We ran transition-state theory on optB88-vdW//r²SCAN+rVV10 on the reaction C2H5S* + H2O → EtSH + OH* at a full inhibitor layer of ethanethiol (bound by EtSH → C2H5S* + ½ H2; 6.3 per nm²) on pristine Ru(0001) (1.57 nm² cell, gas at 10 Pa) (remark: r2SCAN+rVV10 missed its lab check on layers' densities and losses; no saddle was found; the loss may only thin the layer) and found that its log10 of the site-normalized net reaction rate in s⁻¹ at 150 °C, with competing channels neglected is -7.9, its log10 of the site-normalized net reaction rate in s⁻¹ at 250 °C, with competing channels neglected is -6.2, its log10 of the site-normalized net reaction rate in s⁻¹ at 350 °C, with competing channels neglected is -4.9 and its log10 of the site-normalized net reaction rate in s⁻¹ at 450 °C, with competing channels neglected is -4.0.

When the reaction O-H* + Ru(EtCp)(NC4H4) → O-Ru(EtCp)* + pyrrole (Ru(EtCp)(NC4H4) = (ethylcyclopentadienyl)(pyrrolyl)ruthenium) at a full inhibitor layer of (dimethylamino)trimethylsilane (bound by SiMe3(NMe2) + H* → SiC3H9* + C2H7N; 0.7 per nm²) on methylated amorphous SiO$_2$ with 2.8 Si-CH$_3$/nm² and 1.4 OH/nm² (model of SiOCH) (1.45 nm² cell, gas at 10 Pa) is calculated with transition-state theory on rev-vdW-DF2//r²SCAN+rVV10 (remark: not checked against measurements; from a constrained structure, not a true saddle; one patch of a glass that a learned potential made; the slab may have a lower form; the true top may be higher; with estimated vibrations), the log10 of the site-normalized net reaction rate in s⁻¹ at 150 °C, with competing channels neglected is -14.6, the log10 of the site-normalized net reaction rate in s⁻¹ at 250 °C, with competing channels neglected is -11.2 and the log10 of the site-normalized net reaction rate in s⁻¹ at 350 °C, with competing channels neglected is -8.9.

When the reaction APTES → Si(OEt)2(C3H8N)* + OEt* (with further changes of bonds; APTES = (3-aminopropyl)triethoxysilane) on a-HfO$_2$ (6.7 OH/nm²) (1.19 nm² cell, gas at 10 Pa) is calculated with transition-state theory on ωB97M-V//r²SCAN+rVV10 (remark: r2SCAN+rVV10 missed its lab check on sticking probabilities; a lower path may exist; one patch of a glass that a learned potential made; other bonds change too; the product can fall back, so it assumes a further step that takes 1 s), the log10 of the site-normalized net reaction rate in s⁻¹ at 150 °C, with competing channels neglected is 1.1, the log10 of the site-normalized net reaction rate in s⁻¹ at 250 °C, with competing channels neglected is 2.9, the log10 of the site-normalized net reaction rate in s⁻¹ at 350 °C, with competing channels neglected is 2.9 and the log10 of the site-normalized net reaction rate in s⁻¹ at 450 °C, with competing channels neglected is 0.4.

When the reaction O-H* + Hf(NMe2)4 → O-Hf(NMe2)3* + HNMe2 (Hf(NMe2)4 = tetrakis(dimethylamido)hafnium) at a full inhibitor layer of ethanol (bound by EtOH + OH* → C2H5O* + H2O; 4.7 per nm²), less one molecule per cell, on a-Ta$_2$O$_5$ (4.7 OH/nm²) (1.27 nm² cell, gas at 10 Pa) is calculated with transition-state theory on optB88-vdW//r²SCAN+rVV10 (remark: not checked against measurements; an upper limit; one patch of a glass that a learned potential made; the slab has a lower form; with estimated vibrations), the log10 of the site-normalized net reaction rate in s⁻¹ at 150 °C, with competing channels neglected is 4.1, the log10 of the site-normalized net reaction rate in s⁻¹ at 250 °C, with competing channels neglected is 4.1 and the log10 of the site-normalized net reaction rate in s⁻¹ at 350 °C, with competing channels neglected is 4.0.

When the reaction Mo(PhEt)2 → Mo(PhEt)* + PhEt* (Mo(PhEt)2 = bis(ethylbenzene)molybdenum) on clean TiN(100) (1.16 nm² cell, gas at 10 Pa) is calculated with transition-state theory on optB88-vdW//r²SCAN+rVV10 (remark: r2SCAN+rVV10 missed its lab check on sticking probabilities; a by-product's leaving isn't counted; a structure isn't fully relaxed; crowded by its periodic images; from a constrained structure, not a true saddle; with estimated vibrations), the log10 of the site-normalized net reaction rate in s⁻¹ at 150 °C, with competing channels neglected is -0.4, the log10 of the site-normalized net reaction rate in s⁻¹ at 250 °C, with competing channels neglected is 0.1, the log10 of the site-normalized net reaction rate in s⁻¹ at 350 °C, with competing channels neglected is -0.2 and the log10 of the site-normalized net reaction rate in s⁻¹ at 450 °C, with competing channels neglected is -0.3.

We ran transition-state theory on optB88-vdW//r²SCAN+rVV10 on the reaction RuO4 → RuO3* + O* at a full inhibitor layer of acetylacetone (enol) (bound by Hacac → C5H7O2* + ½ H2; 2.7 per nm²) on pristine Cu(111) (1.48 nm² cell, gas at 10 Pa) (remark: not checked against measurements; the inhibitors move aside, over an unknown barrier; the product can fall back, so it assumes a further step that takes 1 s; with estimated vibrations) and found that its log10 of the site-normalized net reaction rate in s⁻¹ at 150 °C, with competing channels neglected is -7.0, its log10 of the site-normalized net reaction rate in s⁻¹ at 250 °C, with competing channels neglected is -5.5 and its log10 of the site-normalized net reaction rate in s⁻¹ at 350 °C, with competing channels neglected is -4.5.

We ran transition-state theory on r²SCAN+rVV10 on the reaction Mo(MeCp)(CO)2(NO) → O* + C8H7MoNO2* (Mo(MeCp)(CO)2(NO) = dicarbonyl(methylcyclopentadienyl)(nitrosyl)molybdenum) at a full inhibitor layer of acetic acid (bound by AcOH → C2H3O* + O* + ½ H2; 3.9 per nm²) on pristine Mo(110) (1.54 nm² cell, gas at 10 Pa) (remark: not checked against measurements; from a constrained structure, not a true saddle; with estimated vibrations) and found that its log10 of the site-normalized net reaction rate in s⁻¹ at 150 °C, with competing channels neglected is 4.2, its log10 of the site-normalized net reaction rate in s⁻¹ at 250 °C, with competing channels neglected is 4.2 and its log10 of the site-normalized net reaction rate in s⁻¹ at 350 °C, with competing channels neglected is 4.1.

We ran transition-state theory on ωB97M-V//r²SCAN+rVV10 on the reaction [C4H8O]* + Ru(tmm)(CO)3 → [C4H8O]Ru(tmm)(CO)2* + CO (Ru(tmm)(CO)3 = tricarbonyl(trimethylenemethane)ruthenium) at a full inhibitor layer of butanal (bound by butanal → C4H8O*; 0.9 per nm²) on amorphous Si$_3$N$_4$, surface groups: 4.3 NH$_2$/nm² + 4.3 NH/nm² (1.16 nm² cell, gas at 10 Pa) (remark: not checked against measurements; a spectator ligand has slipped on or left its metal; its edge-sharing tetrahedra may be unusually reactive; one patch of a glass that a learned potential made; the slab has a lower form; with estimated vibrations) and found that its log10 of the site-normalized net reaction rate in s⁻¹ at 150 °C, with competing channels neglected is -26.0, its log10 of the site-normalized net reaction rate in s⁻¹ at 250 °C, with competing channels neglected is -21.1 and its log10 of the site-normalized net reaction rate in s⁻¹ at 350 °C, with competing channels neglected is -17.7.

When the reaction [C4H9O3P]H* + MoCl5 → [C4H9O3P]MoCl4* + HCl at a full inhibitor layer of butylphosphonic acid (bound by BuPO3H2 + H* → PC4H10O3* + H2; 5.1 per nm²), less one molecule per cell, on 2×1-reconstructed Si(100) with both atoms of each dimer terminated by one H apiece (1.18 nm² cell, gas at 10 Pa) is calculated with transition-state theory on HSE06-D3(BJ)//r²SCAN+rVV10 (remark: not checked against measurements; from a constrained structure, not a true saddle; its electronic state is in doubt; the true top may be higher; with estimated vibrations), the log10 of the site-normalized net reaction rate in s⁻¹ at 250 °C, with competing channels neglected is -3.1, the log10 of the site-normalized net reaction rate in s⁻¹ at 400 °C, with competing channels neglected is -2.4 and the log10 of the site-normalized net reaction rate in s⁻¹ at 550 °C, with competing channels neglected is -1.9.

We ran transition-state theory on rev-vdW-DF2//r²SCAN+rVV10 on the reaction pyrrole → NC4H4* + H* (by N-H scission) on pristine W(110) (1.13 nm² cell, gas at 10 Pa) (remark: this method missed its lab check on sticking probabilities; assumes that the H is carried off; with estimated vibrations) and found that its log10 of the site-normalized net reaction rate in s⁻¹ at 150 °C, with competing channels neglected is 3.5, its log10 of the site-normalized net reaction rate in s⁻¹ at 250 °C, with competing channels neglected is 4.4, its log10 of the site-normalized net reaction rate in s⁻¹ at 350 °C, with competing channels neglected is 4.4 and its log10 of the site-normalized net reaction rate in s⁻¹ at 450 °C, with competing channels neglected is 4.4.

We ran transition-state theory on ωB97M-V//r²SCAN+rVV10 on the reaction MoO2Cl* + H2 → MoHOCl(OH)* on hydroxylated monoclinic ZrO2(-111), with 4.5 bridging OH per nm², carrying the product of O-H* + MoO2Cl2 → O-MoO2Cl* + HCl (1.33 nm² cell, gas at 10 Pa) (remark: not checked against measurements; the precursor's own reaction is doubtful; the product can fall back, so it assumes a further step that takes 1 s; with estimated vibrations) and found that its log10 of the site-normalized net reaction rate in s⁻¹ at 150 °C, with competing channels neglected is -17.9, its log10 of the site-normalized net reaction rate in s⁻¹ at 250 °C, with competing channels neglected is -14.5, its log10 of the site-normalized net reaction rate in s⁻¹ at 350 °C, with competing channels neglected is -13.9 and its log10 of the site-normalized net reaction rate in s⁻¹ at 450 °C, with competing channels neglected is -13.6.

When the reaction Mo(NtBu)2(NMe2)2 → Mo(NtBu)2(NMe2)* + NMe2* (Mo(NtBu)2(NMe2)2 = bis(tert-butylimido)bis(dimethylamido)molybdenum) on a-TiO$_2$ (4.1 OH/nm²) (1.46 nm² cell, gas at 10 Pa) is calculated with transition-state theory on rev-vdW-DF2//r²SCAN+rVV10 (remark: this method missed its lab check on sticking probabilities; a higher saddle may lie on the way; a lower path may exist; one patch of a glass that a learned potential made; the product can fall back, so it assumes a further step that takes 1 s; the saddle covers only part of the step; the saddle may be that of another motion; with estimated vibrations), the log10 of the site-normalized net reaction rate in s⁻¹ at 150 °C, with competing channels neglected is -7.5, the log10 of the site-normalized net reaction rate in s⁻¹ at 250 °C, with competing channels neglected is -9.7, the log10 of the site-normalized net reaction rate in s⁻¹ at 350 °C, with competing channels neglected is -11.3 and the log10 of the site-normalized net reaction rate in s⁻¹ at 450 °C, with competing channels neglected is -12.4.

We ran transition-state theory on rev-vdW-DF2//r²SCAN+rVV10 on the reaction MoO2Br2 → MoO2Br* + Br* at a full inhibitor layer of bis(dimethylamino)dimethylsilane (bound by SiMe2(NMe2)2 + H* → SiC4H12N* + C2H7N; 1.8 per nm²), less one molecule per cell, on a-Al$_2$O$_3$ (7.2 OH/nm²) (1.11 nm² cell, gas at 10 Pa) (remark: not checked against measurements; one patch of a glass that a learned potential made; the product can fall back, so it assumes a further step that takes 1 s; the slab has a lower form; with estimated vibrations) and found that its log10 of the site-normalized net reaction rate in s⁻¹ at 250 °C, with competing channels neglected is -7.5, its log10 of the site-normalized net reaction rate in s⁻¹ at 400 °C, with competing channels neglected is -9.0 and its log10 of the site-normalized net reaction rate in s⁻¹ at 550 °C, with competing channels neglected is -9.9.

We ran transition-state theory on rev-vdW-DF2//r²SCAN+rVV10 on the reaction H2 → H* + H* (on the surface's metal atoms) on bare cubic TaN(100), distorted (1.54 nm² cell, gas at 10 Pa) (remark: r2SCAN+rVV10 missed its lab check on barriers; a structure isn't fully relaxed; assumes that the H is carried off; its electronic state is in doubt; the ideal slab's distortion is peculiar to this cell) and found that its log10 of the site-normalized net reaction rate in s⁻¹ at 150 °C, with competing channels neglected is -0.6, its log10 of the site-normalized net reaction rate in s⁻¹ at 250 °C, with competing channels neglected is 0.1, its log10 of the site-normalized net reaction rate in s⁻¹ at 350 °C, with competing channels neglected is 0.5 and its log10 of the site-normalized net reaction rate in s⁻¹ at 450 °C, with competing channels neglected is 0.8.